Calculated properties

PBEsol predicts that the (100) surface of BaPdO3 (C2/m) (t_film = 19.5 Å) has a surface energy σ of 0.44 J m-2.

HSE06 predicts that the (100) surface of V5Ru2Fe (I4/mmm) (t_film = 6.2 Å) (remark: doubtful: it includes the strain energy of another functional's geometry) has a surface energy σ of 3.21 J m-2.

PBEsol gives the (100) surface of Li2TlMnBr6 (P-1) (t_film = 15.6 Å) a surface energy σ of 0.14 J m-2.

PBEsol predicts that the (001) surface of CsVSe2 (C2/c) (t_film = 10.6 Å) has a surface energy σ of 0.57 J m-2.

r²SCAN+SOC gives the (001) surface of BaPt4B4 (I4/m) (t_film = 7.0 Å) (remark: doubtful: it includes the strain energy of another functional's geometry) a surface energy σ of 1.37 J m-2.

r2SCAN gives the (11-20) surface of LiAuH2 (R-3m) (t_film = 4.7 Å) a surface energy σ of 0.40 J m-2.

PBEsol predicts that the (001) surface of ScSbO4 (P21/c) (t_film = 10.5 Å) has a surface energy σ of 1.41 J m-2.

HSE06 predicts that the (0001) surface of Mg2Sc2Ag3 (R-3m) (t_film = 21.3 Å) (remark: doubtful: it includes the strain energy of another functional's geometry) has a surface energy σ of 0.79 J m-2.

PET-OMAD-S+D3(BJ) (machine-learned potential) predicts that the (110) surface of Sr2ZnPAs (Cmc21) (t_film = 12.2 Å) has a surface energy σ of 1.26 J m-2.

PBEsol gives the (100) surface of CuIrS2 (P2/m) (t_film = 5.9 Å) a surface energy σ of 1.05 J m-2.

PBEsol predicts that the (10-10) surface of ZrV2 (P63/mmc) (13.4 Å film) has a surface energy σ of 2.17 J m-2.

HSE06 predicts that the (001) surface of trirutile Cr2TeO6 (t_film = 4.6 Å) has a surface energy σ of 2.04 J m-2.

r²SCAN+D4 predicts that the (111) surface of Cs2CeCl6 (Fm-3m) (t_film = 12.2 Å) has a surface energy σ of 0.10 J m-2.

TM gives the (101) surface of Y2Rh2Au (P4/mbm) (t_film = 10.1 Å) (remark: doubtful: it includes the strain energy of another functional's geometry) a surface energy σ of 1.67 J m-2.

SOGGA gives the (10-10) surface of SrZn2 (P63/mmc) (15.0 Å film) (remark: doubtful: it includes the strain energy of another functional's geometry) a surface energy σ of 0.65 J m-2.

r²SCAN+SOC gives the (100) surface of ScGa (Cmcm) (7.9 Å film) a surface energy σ of 1.64 J m-2.

BEEF-vdW predicts that the (100) surface of Al6P5Sb (C2) (t_film = 11.8 Å) (remark: doubtful: it includes the strain energy of another functional's geometry) has a surface energy σ of 0.97 J m-2.

r2SCAN gives the (311) surface of Ir (t_film = 3.5 Å) a surface energy σ of 3.00 J m-2.

HISS+SOC predicts that the (110) surface of TlCuZrSe3 (Cmcm) (t_film = 11.0 Å) (remark: doubtful: it includes the strain energy of another functional's geometry) has a surface energy σ of 0.43 J m-2.

r2SCAN gives the (010) surface of Sc6SiSe3S2 (C2/m) (t_film = 11.2 Å) a surface energy σ of 1.03 J m-2.

SevenNet-l3i5 (machine-learned potential) predicts that the (11-20) surface of La2RhPtP2 (P-6m2) (t_film = 6.2 Å) has a surface energy σ of 1.16 J m-2.

PET-OMat-S (machine-learned potential) predicts that the (100) surface of U2Ni2Sn (P4/mbm) (t_film = 10.0 Å) has a surface energy σ of 1.52 J m-2.

MS1 predicts that the (100) surface of Rh2CoSn (I4/mmm) (t_film = 4.0 Å) (remark: doubtful: it includes the strain energy of another functional's geometry) has a surface energy σ of 1.86 J m-2.

HSE12 gives the (11-20) surface of CeTi2O6 (P-31m) (t_film = 10.1 Å) (remark: doubtful: it includes the strain energy of another functional's geometry) a surface energy σ of 1.02 J m-2.